Calculated properties

Calculations on Mg₂N₄SiSn (I4̄2m) with DFT-HSE06 yield a threshold energy for strong absorption (10 per micrometer) of 4.734 eV, a reflectance R at λ = 589 nm of 13.38 %, a 589 nm refractive index of 2.153, an imaginary part of the refractive index at 589 nm of 0.000, a 193 nm refractive index of 2.444 and an imaginary part of the refractive index at 193 nm of 1.050. In experiments on SiC (phase not stated), the refractive index is 2.65 (powder). Calculations on SiC (carborundum) (P3m1) with mBJ yield a threshold energy for strong absorption (10 per micrometer) of 5.572 eV, a reflectance R at λ = 589 nm of 18.64 %, a 589 nm refractive index of 2.519, an imaginary part of the refractive index at 589 nm of 0.000, a 193 nm refractive index of 3.815 and an imaginary part of the refractive index at 193 nm of 0.719. Calculations on AsHSr (R3m) (+1.5% equibiaxial strain in (0001)) with DFT-PBEsol yield a threshold energy for strong absorption (10 per micrometer) of 1.712 eV, a reflectance R at λ = 589 nm of 33.80 %, a 589 nm refractive index of 3.509, an imaginary part of the refractive index at 589 nm of 0.934, a 193 nm refractive index of 1.643 and an imaginary part of the refractive index at 193 nm of 1.984. Calculations on BeHg₃S₃Te (Amm2) with PBEsol0 yield a threshold energy for strong absorption (10 per micrometer) of 2.606 eV, a reflectance R at λ = 589 nm of 24.13 %, a 589 nm refractive index of 2.889, an imaginary part of the refractive index at 589 nm of 0.328, a 193 nm refractive index of 2.358 and an imaginary part of the refractive index at 193 nm of 1.180. Calculations on Ca3Mg2Cu2As4 (P-3m1) with DFT-HSE06 yield a threshold energy for strong absorption (10 per micrometer) of 2.505 eV, a reflectance R at λ = 589 nm of 32.09 %, a 589 nm refractive index of 3.596, an imaginary part of the refractive index at 589 nm of 0.241, a 193 nm refractive index of 1.623 and an imaginary part of the refractive index at 193 nm of 2.303. Calculations on Al₂As₃In₄Sb₃ (P4̄m2) (-1.2% equibiaxial strain in (001)) with TASK yield a threshold energy for strong absorption (10 per micrometer) of 2.262 eV, a reflectance R at λ = 589 nm of 30.31 %, a 589 nm refractive index of 3.407, a 193 nm refractive index of 1.436 and an imaginary part of the refractive index at 193 nm of 2.551. With DFT-PBEsol, we obtain for Al₂S₂SeTeZn (P1) (using the ZnGa₂S₂TeSe cell parameters) a threshold energy for strong absorption (10 per micrometer) of 2.997 eV, a reflectance R at λ = 589 nm of 24.71 %, a 589 nm refractive index of 2.977, an imaginary part of the refractive index at 589 nm of 0.005, a 193 nm refractive index of 2.048 and an imaginary part of the refractive index at 193 nm of 2.288. Calculations on Cd5BeSSe5 (P3m1) with DFT-r2SCAN yield a threshold energy for strong absorption (10 per micrometer) of 3.056 eV, a reflectance R at λ = 589 nm of 20.90 %, a 589 nm refractive index of 2.668, an imaginary part of the refractive index at 589 nm of 0.198, a 193 nm refractive index of 2.419 and an imaginary part of the refractive index at 193 nm of 1.696. Calculations on InAl5SbAs5 (P3m1) (at 1 GPa) with PBE0 yield a threshold energy for strong absorption (10 per micrometer) of 3.678 eV, a reflectance R at λ = 589 nm of 25.33 %, a 589 nm refractive index of 3.026, an imaginary part of the refractive index at 589 nm of 0.003, a 193 nm refractive index of 2.137 and an imaginary part of the refractive index at 193 nm of 2.933. In experiments on CdSnP2 (chalcopyrite, I-42d), the refractive index is 3.1 (at 1600 nm). With DFT-r2SCAN, we obtain for CdSnP2 (P-4m2) a threshold energy for strong absorption (10 per micrometer) of 1.536 eV, a reflectance R at λ = 589 nm of 31.33 %, a 589 nm refractive index of 3.339, an imaginary part of the refractive index at 589 nm of 0.789, a 193 nm refractive index of 1.464 and an imaginary part of the refractive index at 193 nm of 2.459. With DFT-PBEsol, we obtain for BeHgMgS3 (Imm2) a threshold energy for strong absorption (10 per micrometer) of 2.612 eV, a reflectance R at λ = 589 nm of 23.41 %, a 589 nm refractive index of 2.866, an imaginary part of the refractive index at 589 nm of 0.141, a 193 nm refractive index of 2.465 and an imaginary part of the refractive index at 193 nm of 1.854. In experiments on Sb2S3 (Pnma) at ambient pressure, the refractive index is 3.308 (at 1550 nm, crystalline state, ellipsometry). With DFT-HSE06, we obtain for Sb2S3 (R-3c) (at 1 GPa) a threshold energy for strong absorption (10 per micrometer) of 2.416 eV, a reflectance R at λ = 589 nm of 31.46 %, a 589 nm refractive index of 3.554, an imaginary part of the refractive index at 589 nm of 0.045, a 193 nm refractive index of 1.745 and an imaginary part of the refractive index at 193 nm of 2.261.